First-principles data

r²SCAN run on Hf2Pb2B in R-3m finished: density ρ = 12.14 g/cc, cohesive energy per atom = 5.25 eV atom⁻¹, DOS at E_F = 0.342 per eV per atom
rev-vdW-DF2 run on PtRhSe2ICl in P-1 finished: density ρ = 6.92 g/cc, formation energy ΔE_cp relative to the most competing phases = 43 meV/atom, DOS at E_F = 0.21 per eV per atom
r2SCANh run on Ag16PtUTa14O48 in R-3 finished: density ρ = 9.36 g/cc, formation energy ΔE_cp relative to the most competing phases = 5 meV/atom
r2SCAN+rVV10 run on NaCa3MgOs2Si2 in P4/nmm finished: density ρ = 4.47 g/cc, formation energy ΔE_cp relative to the most competing phases = 39 meV/atom, cohesive energy per atom = 4.38 eV atom⁻¹, DOS at E_F = 0.56 per eV per atom
r²SCAN run on CoNi2OsIr2Pt4 in P4/mmm finished: density ρ = 18.55 g/cc, cohesive energy per atom = 5.99 eV atom⁻¹, DOS at E_F = 0.96 per eV per atom
r2SCAN+rVV10 run on Ac2GaN3 in C2/c finished: density ρ = 9.31 g/cc, formation energy ΔE_cp relative to the most competing phases = -84 meV/atom, cohesive energy per atom = 5.41 eV atom⁻¹
r²SCAN run on Dy2O2(O2) in P-3m1 finished: density ρ = 7.95 g/cc, formation energy ΔE_cp relative to the most competing phases = 128 meV/atom
r²SCAN run on iridium in Cm finished: density ρ = 19.44 g/cc, formation energy ΔE_cp relative to the most competing phases = 340 meV/atom, cohesive energy per atom = 6.78 eV atom⁻¹, DOS at E_F = 0.98 per eV per atom; vs experiment: Ir (Fm-3m): cohesive energy 6.93 eV per atom (sublimation energy); Ir (fcc, Fm-3m): density 22.4 g/cm³ (293 K)
r²SCAN run on B82-Zr2Al in P63/mmc finished: density ρ = 5.64 g/cc, formation energy ΔE_cp relative to the most competing phases = 11 meV/atom, cohesive energy per atom = 5.38 eV atom⁻¹, DOS at E_F = 0.84 per eV per atom; vs experiment: Zr2Al (phase not stated): density 5.654 g/cm³ (X-ray density)
r²SCAN run on GaAsSe in Pbam finished: density ρ = 4.80 g/cc, formation energy ΔE_cp relative to the most competing phases = -5 meV/atom, cohesive energy per atom = 3.24 eV atom⁻¹
r²SCAN run on Na3BN2 in P21/c finished: density ρ = 2.19 g/cc, formation energy ΔE_cp relative to the most competing phases = -150 meV/atom, cohesive energy per atom = 3.81 eV atom⁻¹; vs experiment: density 2.1 g/cm³ (monoclinic)
r²SCAN run on Mn3Fe2Si3 in P63/mcm finished: density ρ = 6.15 g/cc, formation energy ΔE_cp relative to the most competing phases = -14 meV/atom, cohesive energy per atom = 4.49 eV atom⁻¹, DOS at E_F = 0.39 per eV per atom